First-principles data

With DFT (r2SCAN), we obtain for NbN (space group Fm-3m) (under a constant hydrostatic pressure of 4 GPa, in tension along [111], other stresses relaxed, stress and strain counted from the hydrostatic state) (remark: in r2SCAN the structure is unstable, or nearly so, even before it's strained) a volume change (at 15% tensile strain) of 2.9 %, a volume change (at 17.5% tensile strain) of 3.7 %, a volume change (at 20% tensile strain) of 4.7 %, a volume change (at 22.5% tensile strain) of 5.9 %, a volume change (at 25% tensile strain) of 7.2 % and a volume change (at 27.5% tensile strain) of 8.6 %.
With DFT (r2SCAN), we obtain for AlAs (space group F-43m) (in biaxial tension in (110), equal strains in the plane, free along its normal) a volume change (at 0.8% biaxial strain) of 1.2 %, a volume change (at 2% biaxial strain) of 3.0 %, a volume change (at 4% biaxial strain) of 6.1 %, a volume change (at 6% biaxial strain) of 9.5 %, a volume change (at 8% biaxial strain) of 13.1 % and a volume change (at 10% biaxial strain) of 16.8 %.
Calculations on HfB2 (space group P6/mmm) (AlB2-type structure, in tension along [2-1-10], other stresses relaxed) with DFT (r2SCAN) yield a volume change (at 1% tensile strain) of 0.7 %, a volume change (at 2.5% tensile strain) of 1.7 %, a volume change (at 5% tensile strain) of 3.5 %, a volume change (at 7.5% tensile strain) of 5.3 % and a volume change (at 10% tensile strain) of 7.1 %.
With DFT (r2SCAN), we obtain for an ordered alloy formed by replacing 1 out of every 16 Ge atoms with As in Ge (space group Fd$\bar{3}$m, cubic) (charge-neutral Ge$_{15}$As cell with F$\bar{4}$3m symmetry, sheared on the (111) plane in the [11$\bar{2}$] direction, remaining stresses relaxed to zero) a volume change (at 1.4% shear strain) of 0.0 %, a volume change (at 3.5% shear strain) of -0.1 %, a volume change (at 7% shear strain) of -0.2 %, a volume change (at 10.5% shear strain) of -0.6 %, a volume change (at 14% shear strain) of -1.1 % and a volume change (at 17.5% shear strain) of -1.2 %.
With DFT (r2SCAN), we obtain for the ruthenium silicide RuSi (space group Pm$\bar{3}$m, cubic) (under equibiaxial tensile strain in the (111) plane, relaxed along the normal) (remark: past the first instability in r2SCAN) a volume change (at 18% biaxial strain) of 28.5 %, a volume change (at 20% biaxial strain) of 32.4 %, a volume change (at 22% biaxial strain) of 36.5 %, a volume change (at 24% biaxial strain) of 40.7 % and a volume change (at 26% biaxial strain) of 45.0 %.
With r2SCAN+rVV10, we obtain for P (space group Cmce, orthorhombic) (black-P-type (axes a < c < b), uniaxial tensile stress along [001]) a volume change (at 30% tensile strain) of 17.6 % and a volume change (at 32.5% tensile strain) of 16.1 %.
With DFT (r2SCAN), we obtain for GeTe (space group R3m, rhombohedral) (polar rhombohedral structure, in uniaxial strain normal to (10-10), lateral lattice held) a volume change (at 1.2% tensile strain) of 1.2 %, a volume change (at 2.1% tensile strain) of 2.1 %, a volume change (at 2.6% tensile strain) of 2.6 %, a volume change (at 3% tensile strain) of 3.0 %, a volume change (at 3.4% tensile strain) of 3.4 % and a volume change (at 3.8% tensile strain) of 3.8 %.